SO2Cl2 [Fdd2], element: S, hole: whole; r²SCAN, with a whole hole; first inflection of the S K edge with a whole hole: 2476.2 eV; first peak of the S K edge with a whole hole: 2477.8 eV; cross-section at the first peak of the S K edge with a whole hole: 0.486 Mb; tallest peak of the S K edge with a whole hole: 2477.8 eV